First-principles data

Co7 Fe1 [Fm-3m, No. 225]; r2SCAN; maximum atomic magnetic moment μ_max 2.93 Bohr magnetons; magnetization 2.06 T; spin polarization ratio at the Fermi energy (absolute value) 59 %; FM stabilisation energy against the most favourable competing order 161 meV per magnetic atom
Hf1 O1 Zr2 (31-1) surface [C2/c, No. 15]; r2SCAN; vacuum work function 3.7 eV
La2 N6 Sr1 Ta2 [I4/mmm, No. 139]; r2SCAN; K_0 141 GPa
BiGeTe3 [R-3]; HSE06+D3; V/N 31 Å^3/atom
GdOs2Al2B [P4/mmm], (001) surface; r2SCAN (remark: on (001), next to Al and Gd); r2SCAN dissociative adsorption energy of CH4 (adjacent fragments) -1.31 eV
MgS [F-43m]; r2SCAN; ρ_calc 2.07 g/cm³; energy relative to competing phases 29 meV atom⁻¹; E_coh per atom 3.97 eV/atom; vs expt.: MgS (Fm-3m): cohesive energy 185 kcal/mol (298 K); MgS (cubic, Fm-3m): density 2.68 g/cm³ (theoretical density)
TiCuSi [Pnma]; r2SCAN; equilibrium crystal shape (ECS) elongation 1.04; equilibrium morphology flatness 1.03; surface area fraction of the dominant form on the equilibrium crystal shape 33 %; weighted surface energy of the Wulff shape 1.968 J/m2; ΔE_f (5 nm particle) -0.359 eV/atom; Wulff crystal sphericity 0.95
Ta1 Tc1 [Pm-3m, No. 221]; r2SCAN; K_0 273 GPa
Mg15ZnGa8P8N32 [P1]; r²SCANh; magnetization M 0.0 μB per atom
Bi3 In1 Te4 [R-3m, No. 166]; r²SCAN+rVV10; magnetization M 0.0 μB per atom
Th5Cu6 [Cmmm], (101) surface; r2SCAN; surface energy σ 1.3 J/m2
Cu6 Si2 Y1 [I4/mmm, No. 139]; r2SCAN; shear modulus 65 GPa; modulus of elasticity 168 GPa
Ir2 Ru1 (001) surface [Immm, No. 71]; r2SCAN; vacuum work function 4.8 eV
zirconium germanate [F-43m, No. 216]; HSE06; calculated bandgap energy 6.3 eV
cementite-type triiron boride, Ni_i; r2SCAN (remark: with one B atom pushed out of its site, with the framework broken); binding energy for single-Ni insertion -2.69 eV
TaFeGe [P-62m]; r2SCAN; magnetization M 0.0 μB per atom